At the r2SCAN+D3(BJ) level, a 2D slab of WSeTe (-1% equibiaxial in-plane strain) (remark: doubtful) shows an E_vac − E_VBM of 5.46 eV.
According to DFT (PBE), a 2D slab of MgZnAsCl (+0.5% equibiaxial in-plane strain) (remark: doubtful) has an E_vac − E_VBM of 4.74 eV.
According to PW91, a 2D slab of CdPb5O6 (in-plane uniaxial ε = +1%, ⊥ shortest lattice translation) (remark: doubtful) has an E_vac − E_VBM of 4.61 eV.
At the PBE+D3(BJ) level, a 2D slab of Sb6SSe2Te6 (remark: doubtful) shows an E_vac − E_VBM of 4.98 eV.
According to DFT (PBEsol), a 2D slab of ZrTi2SnS8 (+2% equibiaxial in-plane strain) has an E_vac − E_VBM of 6.31 eV.
At the DFT (PBEsol) level, a sheet of TlF shows an E_vac − E_VBM of 5.80 eV.
According to DFT (PBE), a 2D slab of ordered GeTe0.75Se0.25 has an E_vac − E_VBM of 4.30 eV.
According to RPBE, a 2D slab of ordered InSe0.5S0.5 (+3% equibiaxial in-plane strain) (remark: doubtful) has an E_vac − E_VBM of 5.96 eV.
According to HSE06@PBE, a 2D slab of ordered ZrNCl0.5Br0.5 (remark: doubtful) has an E_vac − E_VBM of 6.97 eV.
According to HSE06@PBE, a 2D slab of AlIn4GaS6 (fixed AlIn4GaSe6 cell) (remark: doubtful) has an E_vac − E_VBM of 6.48 eV.
According to hybrid DFT (HSE06), a 2D slab of WSSe (-0.75% uniaxial strain along the shortest lattice vector) (remark: doubtful: the step to a band edge, which was taken from another method's bands, may not hold here) has an E_vac − E_VBM of 5.47 eV.
At the DFT (r2SCAN) level, a sheet of Sn3Se4S2 (+2% uniaxial strain in its plane, at right angles to a shortest lattice vector, other dimensions held) shows an E_vac − E_VBM of 6.63 eV.
At the DFT (PBEsol) level, a sheet of As2Se3 (+1.6% biaxial strain in its plane) shows an E_vac − E_VBM of 5.31 eV.
At the DFT (r2SCAN) level, a 2D slab of VReS4 (uniaxial Δa/a_0 = +4.5% at fixed transverse dimensions, with a the shortest lattice vector) shows an E_vac − E_VBM of 5.71 eV.
According to HSE06@PBE, a 2D slab of GeS (ΔL/L_0 = +1.6% along the in-plane direction orthogonal to a shortest lattice vector, other dimensions clamped) has an E_vac − E_VBM of 4.97 eV.
At the DFT (PBEsol) level, a sheet of Sb4Se3Te3 (+2.25% uniaxial strain along a shortest lattice vector, other dimensions held) shows an E_vac − E_VBM of 5.32 eV.
At the BLYP level, a 2D slab of WS2 shows an E_vac − E_VBM of 5.42 eV.
According to PBE0@PBE, a 2D slab of LiO4Br has an E_vac − E_VBM of 10.06 eV.
At the hybrid DFT (HSE06) level, a 2D slab of MoS2 (+0.5% equibiaxial in-plane strain) shows an E_vac − E_VBM of 6.39 eV.
At the HSE06@PBE level, a 2D slab of CdBr2 (fixed CdCl2 cell) shows an E_vac − E_VBM of 7.76 eV.
At the optB88-vdW level, a sheet of MoSeTe (remark: doubtful) shows an E_vac − E_VBM of 3.48 eV.
According to MS2, a 2D slab of SnNBr has an E_vac − E_VBM of 6.46 eV.
At the PBE+D3 level, a 2D slab of Bi2S3 (+6% uniaxial strain along the shortest lattice vector) shows an E_vac − E_VBM of 6.44 eV.
At the vdW-DF level, a 2D slab of W2MoS3Se3 (remark: doubtful) shows an E_vac − E_VBM of 5.47 eV.